| compound | space group | system | method | calculated band gap [eV] | experiment |
|---|---|---|---|---|---|
| Br1 Rb1 | Fm-3m | using the KBr cell parameters | GW (G0W0 from PBE) | 7.23 | unstrained Br1 Rb1 (rocksalt, Fm-3m): band gap = 7.4 eV |